Calculated properties

1. N_O in amorphous In-Ga-Zn-O (In:Ga:Zn = 1:4:1), at an O site with original bond lengths of 1.85, 1.90 and 2.13 Å (Ga–O) and 2.20 Å (Zn–O): HISS (remark: a learned potential made the glass; not checked against measurements, and a related check on crystals missed; a single hole may be bound too weakly; one site in one model; includes a lasting rearrangement of the glass) donor ionization energy (+/0) 1.24 eV, (+/0) thermodynamic transition level above the valence band edge 2.57 eV
2. non-crystalline InGaZnO<sub>4</sub>, Zn atom (neighbours O at 1.97, 2.09, 2.13 and 2.16 Å; H at 1.65 Å; nearest metal Zn at 3.03 Å; 1.65 Å from the defect) at an O vacancy holding one H (charge +1; as H on metal; the missing O was bonded to 2 Ga and 1 Zn; nearest metals Zn at 2.2 Å, Ga at 2.2 Å, Ga at 2.4 Å, Zn at 2.8 Å and Ga at 3.2 Å): r2SCAN ΔSCF (remark: not checked against measurements; a learned potential made the glass; without the cell's charged background, about 0.2 eV higher per unit of positive charge) Zn 2p XPS binding energy shift vs. the mean over Zn atoms in the defect-free film -0.07 eV
3. Al_i in amorphous Si<sub>2</sub>N<sub>2</sub>O, charge: 0, configurational average over supercells: HSE06 on r2SCAN geometries (remark: not checked against measurements; a learned potential made the glass; a saddle is unconfirmed; a lower path may be missing; charge or spin leaves the guest in some cells; the guest binds to a flaw of the glass in some cells) barrier to diffuse 10 Å from its lowest-energy site 4.43 eV
4. organosilicate glass (SiCOH) with one methyl group to each Si (modelled as Si22C22O33H66), reaction Si-CH3 + HCl → Si-Cl + CH4 of one molecule with one Si-CH3 bond, at one 1.85 Å bond picked for a low transition state, with the attacked Si bonded to 2 O and 2 C, and the leaving C to 3 H and 1 Si at angles of 111°, 111° and 113° to the bond: r2SCAN on r2SCAN+rVV10 geometries (remark: barely checked against measurements; the glass is a bond-switching model; probably about 0.2 eV too low, to judge by coupled cluster on molecules) transition state energy E<sub>TS</sub> (referenced to the free gas and pristine glass) 1.40 eV, activation energy E<sub>a</sub> from the lowest-energy pre-reaction state at the bond 1.52 eV
5. HF<sub>2</sub>⁻ attack on cluster-modeled low-k organosilicate (Si(OSiH<sub>3</sub>)<sub>2</sub>(CH<sub>3</sub>)-OSiH<sub>3</sub>) in water with Si-O bond rupture, microsolvated by 3 extra waters, 1 mol/L etchant, associative route: PBE0-D3(BJ)/SMD//B3LYP-D4 (remark: this method missed its lab check) ΔG‡(25 °C, largest rise from reactants or any earlier minimum) 72.1 kJ/mol, log10 of the pseudo-first-order Eyring rate constant per bond in s⁻¹ at 25 °C and 1 mol/L etchant 0.2
6. surface vacancy on hcp Ru(10-11), ideal surface with the energetically preferred termination: RPBE (remark: the same calculation in r2SCAN missed its lab check on pure metals' adatoms) energy barrier to migration parallel to [010] 1.00 eV, diffusion activation energy E<sub>A</sub> ∥ [010] (formation plus migration) 2.13 eV, barrier height for migration crosswise to [010] 1.31 eV, activation energy for diffusion perpendicular to [010] (sum of formation and migration energies) 2.45 eV
7. non-crystalline Ga<sub>2</sub>O<sub>3</sub>, O atom (bonded to 3 Ga; to 4 Ga without the defect; 3.63 Å from the defect) at interstitial H (charge +1; as a hydroxyl; nearest metals Ga at 2.4 Å, Ga at 2.5 Å, Ga at 3.0 Å, Ga at 3.3 Å and Ga at 3.4 Å): r2SCAN meta-GGA (remark: such values missed their lab check; a learned potential made the glass) C_Q (e²qQ/h) of ¹⁷O 3.12 MHz, EFG asymmetry parameter η 0.64
8. Si, pair made of substitutional Se and O at an interstitial site (Se<sub>Si</sub>–O<sub>i</sub>), net magnetization 1 μB (q = +1), 0 μB (q = 0): HISS (remark: such values missed their lab check) relaxation energy in charge state +1, from the equilibrium geometry of charge state 0 0.05 eV, Huang–Rhys factor in charge state +1, starting from the geometry of charge state 0 2.7, effective phonon energy at charge +1, +1/0 configuration coordinate 18 meV, relaxation energy in charge state 0, from the equilibrium geometry of charge state +1 0.05 eV, Huang–Rhys factor in charge state 0, starting from the geometry of charge state +1 4.6, effective phonon energy at charge 0, +1/0 configuration coordinate 11 meV
9. a-SiO<sub>2</sub> with an OH site density of 4.1 sites/nm², methylsilane adsorbed, 1.45 nm² surface unit cell: HSE06-D3(BJ)//r2SCAN+rVV10 (remark: not checked against measurements; one patch of a glass that a learned potential made; the slab has a lower form) molecular adsorption energy, E(surface + molecule) − E(surface) − E(molecule) -0.60 eV
10. In-Ga-Zn oxide (amorphous, 2:1:1 metal atomic ratio), Ga atom (bonded to 4 O at 1.82 to 1.90 Å), non-defective cell, melt-quench realization 4: r2SCAN with semicore states (remark: such values missed their lab check; a learned potential made the glass) gallium-71 quadrupolar coupling C_Q 23.2 MHz
11. fluorine-passivated wurtzite ZnO(10-10) with 11.9 fluorine atoms per nm², reaction Zn* + THF(g) → Zn(THF)* at a top Zn atom (originally bonded to 4 F and 1 O), surface unit cell of 1.34 nm²: rev-vdW-DF2//r2SCAN+rVV10 (remark: not checked against measurements; the surface is metastable, as it has a lower form) energy of reaction for ligand uptake -0.84 eV
12. aqueous-phase reaction of H<sub>3</sub>PO<sub>4</sub> with GaCl<sub>2</sub>(AsH<sub>2</sub>)(H<sub>2</sub>O) to form P(O)(OH)<sub>2</sub>(OGaCl<sub>2</sub>(H<sub>2</sub>O)) and AsH<sub>3</sub>, 1 M in pure H2O, no dissociation, no explicit solvent waters: ωB97M-V/C-PCM//B3LYP-D4 (remark: checked against only a few measurements) Gibbs free energy change for the reaction at 25 °C -32.0 kJ/mol